Simulation summary

formula, symmetry, case, method, remark, result
an isolated pair of neutral Lu and Os atoms, -, "lowest electronic state found, relative to the separate atoms", scalar-relativistic ωB97M-V, "not checked against measurements; lacks spin-orbit coupling, which matters here", V(r = 1.8 Å) 1.551 eV; V(r = 2 Å) -1.566 eV
SiF2/Mo5Si3(110) (Si-terminated), -, -, rev-vdW-DF2, this method missed its lab check on binding energies, harmonic Gibbs free energy of adsorption at 10 Pa and 200 °C -0.94 eV; harmonic Gibbs free energy of adsorption at 10 Pa and 300 °C -0.68 eV; harmonic Gibbs free energy of adsorption at 10 Pa and 400 °C -0.44 eV
the gas-phase reaction MoCl4(NCMe)2 + H2 → MoHCl3(NCMe)2 + HCl, -, NCMe: acetonitrile, transition-state theory on CCSD(T)//PBE0-D3(BJ), not checked against measurements; oxidative addition wasn't searched, log10 k_eff (s⁻¹) per molecule at 100 Pa co-reactant pressure and 200 °C -10.7; log10 k_eff (s⁻¹) per molecule at 100 Pa co-reactant pressure and 300 °C -8.2; log10 k_eff (s⁻¹) per molecule at 100 Pa co-reactant pressure and 400 °C -6.4
underdense amorphous InGaZnO4 of density 5.53 g/cm³, -, "H atom (neighbours In at 1.97 Å (which has 4 O), In at 1.98 Å (5 O), In at 2.40 Å (4 O); nearest O at 2.43 and 2.50 Å) at an O vacancy holding one H (charge 0; as H on metal; the missing O was bonded to 3 In and 1 Zn; nearest metals In at 1.8 Å, Zn at 2.2 Å, In at 2.5 Å, In at 2.7 Å and In at 2.8 Å)", LAK on r2SCAN geometries, not checked against measurements; a learned potential made the glass; it may ionize in a larger cell; this form is never the stable one in HSE06, isotropic hyperfine constant A_iso of ¹H 60.9 MHz; ¹H A-tensor principal value (smallest by absolute value) 57.4 MHz; ¹H hyperfine coupling tensor principal component (intermediate in magnitude) 57.9 MHz; ¹H hyperfine interaction along the principal axis of strongest coupling 67.2 MHz
clean (111) face of In2O3 in the bixbyite structure, -, "etch step CH3F(g) → CH3 (on 1 O) + F (on 2 In) (CH3F breaking its C-F bond), 1.78 nm² slab model", r2SCAN+rVV10, not checked against measurements, adsorption energy of the pre-reaction complex (negative if exothermic) -0.68 eV; E(product) − E(separated reactants) -2.20 eV
free-standing 2H-MoTe2 monolayer with Sc at the Mo site, -, -, HSE06, "such sites, shapes and spins missed their lab check", "separation between the Sc atom and its closest neighbour, Te, for q = -2 2.81 Å; q_Bader(Sc), charge state -2 1.58 e"
clean (001)-oriented slab of monoclinic WO3, -, "ligand transfer O* + NbF5 → O-NbF4* + F*, which hands F to a top W atom (originally bonded to 5 O), A = 1.08 nm² per surface cell", HSE06-D3(BJ)//r2SCAN+rVV10, not checked against measurements, "adsorption energy of the unreacted molecule (negative = exothermic) -1.25 eV; reaction energy ΔE = E(product) − E(separated reactants), most favorable site found -0.49 eV"
[Ru(NO3)(OH)(H2O)4]⁺(aq), -, "octahedral, doublet, ligand bound by 1 O; ligand, in any protonation state: nitrate", B3LYP-D4/C-PCM with no outer waters, a structure keeps a stray imaginary mode, highest harmonic vibrational frequency 3785 cm-1
nitrogen adatom layer on the aluminum-terminated RuAl(100) surface, -, lateral cell area: 1.07 nm², rev-vdW-DF2, not checked against measurements, "E_f per adsorbate at 0.9 nm⁻² (average, referenced to N2(g)) -0.61 eV; E_f per adsorbate at 11.2 nm⁻² (average, referenced to N2(g)) -0.77 eV"
amorphous In-Ga-Zn oxide (In:Ga:Zn = 1:1:4), -, "Zn atom (bonded to 4 O; to 5 O without the defect; 2.40 Å from the defect) at interstitial H (charge +1; as a hydroxyl; nearest metals Zn at 2.4 Å, Zn at 2.4 Å, Zn at 2.5 Å, Zn at 2.7 Å and Zn at 2.8 Å)", LAK on r2SCAN geometries, such values missed their lab check; a learned potential made the glass, ⁶⁷Zn quadrupolar coupling constant C_Q -14.9 MHz
NO adsorbed on C54-TiSi2(111) with Si termination, -, -, rev-vdW-DF2, -, "shortest N-Si distance (adsorbate N, surface Si) 1.78 Å; shortest N-Ti distance (adsorbate N, surface Ti) 2.08 Å; shortest O-Si distance (adsorbate O, surface Si) 1.80 Å; shortest O-Ti distance (adsorbate O, surface Ti) 2.12 Å; adsorbate N–O bond length 1.48 Å"
additional N atom in a-Ti37Al27C36, -, "mean across simulation boxes, uncorrected for zero-point motion", RPBE on rescaled r2SCAN geometries, not checked against measurements; for H in metallic glasses such barriers are mostly above the measured ones; a learned potential made the glass, overall activation barrier per atom for permeation from N2 in the gas phase -0.05 eV
hcp Ru (10-11)[1-210] symmetrical tilt grain boundary containing F, -, "replacing Ru, 7.6 solute atoms per nm²", r2SCAN, the solute changed the boundary's structure, "shortest F–Ru interatomic distance 2.16 Å; minimum F–F separation 2.70 Å; QTAIM (Bader) atomic charge of the F solute -0.70 e; GB expansion along the plane normal, referenced to the clean GB -0.10 Å"
atomic hydrogen on the bare Mo(110) surface, -, surface coverage 0.89 /nm², r2SCAN+rVV10, -, distortion energy of the surface on adsorption 0.02 eV; interaction energy between the deformed adsorbate and the deformed surface -3.17 eV; nonlocal correlation contribution to the adsorption energy (dispersion) -0.04 eV; zero-point vibrational energy difference upon adsorption 0.17 eV; maximum harmonic frequency of the adsorbate 1162 cm-1
V_O containing one H in amorphous In_5Ga_1Zn_3O_x, -, "average of 4 sites, each surrounded by 3 In + 1 Zn", HSE06, a learned potential made the glass; not checked against measurements; in r2SCAN it would probably ionise first at some sites, "easiest single-hop barrier for hydrogen migration among the metal cations, charge state +1 1.83 eV"
gaseous In(OEt)3, -, name: triethoxoindium, ωB97M-V//ωB97X-D3(BJ), -, indium 5s content of the orbital containing the added electron in the relaxed negative ion 35 %; indium 5p content of the orbital containing the added electron in the relaxed negative ion 31 %; oxygen 2p content of the orbital containing the added electron in the relaxed negative ion 22 %; excess-electron orbital weight outside the occupied free-atom shells (relaxed anion) 4 %; rms radius of the anion orbital holding the extra electron after geometry relaxation 2.0 Å
Si(111):Cl (1 Cl on each outermost Si), -, "recoil ejection of SiCl from the surface, recoil group: whole SiCl, direction: outward normal, Si-Si bonds to surface: 3, depth of group's Si below highest atom: 2.06 Å, cell: 1.15 nm², temperature: 0 K", r2SCAN molecular dynamics, not checked against measurements, estimated outward kinetic energy of the ejected SiCl after a recoil of 8.435 eV 0.06 eV; estimated outward kinetic energy of the ejected SiCl after a recoil of 8.899 eV 0.63 eV
the gas-phase reaction HfCp2Cl2 + HOSiH2OSiH2OH → Hf(OSiH2OSiH2OH)Cp2Cl + HCl, -, path: proton relay through the neighboring OH; second reactant: a molecular model of a pair of neighbouring silanols; surface modeled: silica, transition-state theory with Eckart tunneling on ωB97M-V//ωB97X-D3(BJ), not checked against measurements; the direct proton transfer may be lower, log10(k∞/k_coll) at 100 °C -10.0; log10(k∞/k_coll) at 200 °C -9.6; log10(k∞/k_coll) at 300 °C -9.4; log10(k∞/k_coll) at 400 °C -9.3
clean W(110) surface, -, "reaction MoF6 → MoF6* (between the inhibitors) at a full inhibitor layer of acetylacetone (enol) (bound by Hacac → C5H7O2* + ½ H2; 2.7 per nm²), slab cell with a surface area of 1.48 nm²", optB88-vdW//r2SCAN+rVV10, "not checked against measurements; the inhibitors move aside, over an unknown barrier", E(adsorbed products) − E(separated reactants) -1.43 eV
"IrAl film grown by thermal ALD from successive Ir(CH2CHCH2)(CO)3, Al(CH3)2Cl and H2 exposures, in that order, on Al/Ir-terminated IrAl(110)", -, "doses: 10 Pa for 2 s then 100 Pa for 10 s then 100 Pa for 10 s, with 5 s purges", a mean-field microkinetic model on RPBE//rev-vdW-DF2 (worse than guessing on published processes), "this model missed its lab check; growth from the precursor alone may be false; the model has no sink for the precursor's carbon, so any that stays limits growth; the window has gaps", lower limit of the ALD temperature window (scanned from 50 to 400 °C) 250 °C
TiC, Fm-3m, "cleavage on the (110) plane, with a stepped cut in a cell of 4.33 × 6.12 Å", RPBE on rescaled r2SCAN geometries, not checked against measurements, "Griffith work of fracture after relaxation (both fracture surfaces together, lowest-energy structure identified by r2SCAN) 4.70 J m-2"
isolated neutral Sb–Au atom pair, -, lowest electronic state identified, scalar-relativistic r2SCAN, -, energy of the second-lowest electron configuration found relative to the lowest at r = 0.4 Å 0.06 eV; energy of the second-lowest electron configuration found relative to the lowest at r = 0.6 Å 0.57 eV; energy of the second-lowest electron configuration found relative to the lowest at r = 1.2 Å 0.62 eV; energy of the second-lowest electron configuration found relative to the lowest at r = 1.3 Å 0.41 eV; energy of the second-lowest electron configuration found relative to the lowest at r = 1.6 Å 0.99 eV
a-InZnO (In:Zn = 5:1), -, "O atom (bonded to 3 In and 1 Zn; to 2 In and 1 Zn without the defect; 3.00 Å from the defect) at interstitial H (charge -1; as a hydroxyl; nearest metals In at 2.4 Å, In at 2.7 Å, In at 2.7 Å, In at 2.7 Å and In at 2.8 Å)", HSE06 on r2SCAN geometries, "such values missed their lab check; a learned potential made the glass; it may ionize in a larger cell; metals trap two of the electrons, and in HSE06 such forms are almost never as stable as charge +1", nuclear quadrupole coupling constant C_Q of ¹⁷O -3.27 MHz
"hydroxylated monoclinic HfO2(-111), with 2.3 terminal OH, 2.3 bridging OH and 2.3 H2O per nm²", -, "etch step HCl(g) → Cl (on 1 Hf) + H (on 1 O) (HCl splitting its H-Cl bond, starting over Hf and O), 1.31 nm² cell", r2SCAN+rVV10, not checked against measurements, E(product) − E(separated reactants) -1.58 eV; reaction energy of the same dissociation from separated reactants to the lowest-energy product found (bonding may differ from the equation) -1.71 eV
"Ir(111), with a quarter layer of O in fcc hollows (2×2)", -, "F atom (bonded to Ir of the surface; one of 2 alike) of reacted XeF2 (split into Xe (on Ir) and 2 × F (on Ir)), coverage 0.98 per nm²", r2SCAN ΔSCF on r2SCAN+rVV10 geometries, not checked against measurements; other products may be lower, "ΔEB(F 1s) relative to Xe-bonded F in XeF2 gas with the surface's pre-adsorption work function added -3.83 eV; F 1s initial-state shift vs. Xe-bound F in XeF2(g), adsorbate-free surface work function added -0.71 eV; F 1s BE shift due to final-state effects, referenced to F bound to Xe in XeF2 vapor (WF of the adsorbate-free surface added to the BE) -3.12 eV"
"ZrF4 (β polymorph), (100) surface", -, "reaction Zr* + 4 F* + 3 HI(g) → Zr vacancy + ZrFI3(g) + 3 HF(g) at a top Zr atom (originally bonded to 6 F), A = 1.54 nm² per surface cell", r2SCAN+rVV10, this method missed its lab check on which materials etch, ΔE_overall per atom removed 4.33 eV
a bilayer of α-In2Se3-type In2S3 (fourfold side down) sliding from AbBcA BcCaB to AbBcA CaAbC stacking, -, "sites lettered from the bottom, anions in capitals", r2SCAN+rVV10, "not checked against measurements; rough, as the gap is nearly or fully closed; a layer's own planes slip at some shifts, so it may keep its form only by symmetry; a change to the β form may be easier than sliding", sliding barrier (out of AbBcA CaAbC stacking) 22.60 meV per unit cell; sliding barrier per area (out of AbBcA CaAbC stacking) 1.745 meV/Å²; sliding barrier (out of AbBcA BcCaB stacking) 18.51 meV per unit cell
gas-phase dissociation AlMe2(NiPr2)⁺ → AlMe2⁺ + NiPr2, -, -, ωB97M-V//ωB97X-D3(BJ), not checked against measurements, D(0 K) 2.84 eV
"freestanding ZrO2 membrane with (101) faces and 8 cation layers, derived from the polar oIII polymorph (Pca2_1)", -, "polar axis c, in-plane lattice relaxed, with areas as cut, with 1 × (OH⁻ added on the positive face and H⁺ added on the negative face) per 37 Å² cell", HSE06 on r2SCAN+rVV10 geometries, "not checked against measurements; rough, as the bare film leaves this phase", E_ads per charge pair put on the faces of the bare film by taking up H2O (negative if favourable) -2.820 eV
Mg/Hf co-substituted wurtzite AlN with cation-site fractions of 8.33% Mg and 8.33% Hf, -, "cell and ions relaxed to zero stress, single Al40Mg4Hf4N48 SQS cell", LDA, the same calculation in r2SCAN+rVV10 missed its lab check, ε∞ (E ⊥ c) 4.81; εzz^∞ (z ∥ c) 5.10
rock salt ZnO, -, stress-free, r2SCAN+rVV10, -, average Bader charge of Zn 1.34 e; average Bader charge of O -1.34 e
NbAs, I4_1md, "free-standing 0.52 nm thick (100) film, at 300 K, for charge transport in the [010] direction in a slab of 3 atomic planes", PBEsol on rescaled r2SCAN geometries, not checked against measurements, width-normalised ballistic conductance for a chemical potential shift of -0.2 eV 3.90 G₀/nm; width-normalised ballistic conductance for a chemical potential shift of -0.1 eV 3.58 G₀/nm; width-normalised ballistic conductance for a chemical potential shift of +0.1 eV 2.77 G₀/nm; width-normalised ballistic conductance for a chemical potential shift of +0.2 eV 3.00 G₀/nm